an unsupported 6-cation-layer ZrO2 (100) slab cleaved from the monoclinic P21/c phase (1 O adsorbed as peroxide per 28 Å² cell on each surface) was studied in r²SCAN+rVV10 (remark: not checked against measurements), where its ⟨d_bond⟩ in cation layer 1 from the surface (both faces averaged) equals 2.131 Å, its ⟨d_bond⟩ in cation layer 2 from the surface (both faces averaged) equals 2.139 Å and its ⟨d_bond⟩ in cation layer 3 from the surface (both faces averaged) equals 2.144 Å.
Within r²SCAN+rVV10, an unsupported 2-cation-layer Hf0.5Zr0.5O2 (111) slab cleaved from the monoclinic P21/c phase (bare, with alternating planes of hafnium and zirconium) (remark: not checked against measurements) is found to have a ⟨d_bond⟩ in cation layer 1 from the surface (both faces averaged) of 2.104 Å.
a free-standing (101) film of 5 cation layers cut from tetragonal (P42/nmc) HfO2 (indexed on a 3.6 × 3.6 × 5.2 Å cell, with 2 H2O taken up on each face per 45 Å² cell) was studied in r²SCAN+rVV10 (remark: not checked against measurements; it may have no barrier to the lower form; only metastable), where its ⟨d_bond⟩ in cation layer 1 from the surface (both faces averaged) equals 2.113 Å, its ⟨d_bond⟩ in cation layer 2 from the surface (both faces averaged) equals 2.125 Å and its ⟨d_bond⟩ in cation layer 3 from the surface (both faces averaged) equals 2.140 Å.